1. Al3Cu2La [P6/mmm]: phonons alone in r2SCAN, at 300 K electron λ_mfp (300 K, r2SCAN) 11.8 nm
2. MgWO4 [C2]: r2SCANh calculated band-gap energy 4.20 eV [experiment: MgWO4 (wolframite, P2/c): band gap 4.06 eV (direct, optical absorption)]
3. OsPaSb3 [Pbcm]: DFT-r2SCAN net magnetization 0.00 μB/atom
4. C6Na2Ni [P4/mmm]: HSE06, of the electrons alone, at long wavelengths double refraction 0.046, RI 2.052
5. InGa2AlBi2Sb2 [Pmm2], (114) surface: DFT-r2SCAN specific surface energy 0.46 J m⁻²
6. B12NSc2Zr5 [R-3m]: DFT-r2SCAN theoretical density 5.53 g/cm3, energy relative to the most stable decomposition products 16 meV/atom, density of states at the Fermi energy 0.13 per eV per atom
7. Bi2O7Pt2 [Fd-3m]: DFT-r2SCAN calculated smallest direct band-gap energy E_g,dir 1.17 eV
8. MoSi2 [Cccm]: Boltzmann equation in r2SCAN off-diagonal fraction κ_OD/κ_L at 300 K (BTE, r2SCAN) 1.36 %, mean phonon Γ/ω at 300 K (r2SCAN BTE) 0.33 %
9. Ba6O21TaTlZr6 [R-3], (21-31) face: DFT-r2SCAN specific surface energy 1.12 J m⁻²
10. Mg3N4O2Ti3 [P-3m1], (01-14) face: DFT-r2SCAN work function φ 2.64 eV
11. Ge2PbSnTe4 [R3m]: DFT-r2SCAN clamped-ion dielectric permittivity ε(∞) 34.81
12. Rb2ZnI4 [P21/m]: r2SCAN+rVV10 net magnetization 0.00 μB/atom
13. BMoO3 [P6_322]: Boltzmann equation in r2SCAN+U wave-like tunneling fraction of the lattice thermal conductivity at 300 K from the Boltzmann transport equation with r2SCAN+U 0.70 %, r2SCAN+U BTE mode-averaged phonon linewidth normalized by frequency at 300 K 0.78 %
14. Cu3Ta2O8 [P-1]: DFT-r2SCAN calculated smallest direct band-gap energy E_g,dir 1.18 eV
15. Ge3WZr4 [P-31m], (10-11) face: DFT-r2SCAN specific surface energy 2.02 J m⁻²
16. HfSe6Zr2 [P-31m]: r2SCAN+rVV10 volume per atom 25.5 Å³/atom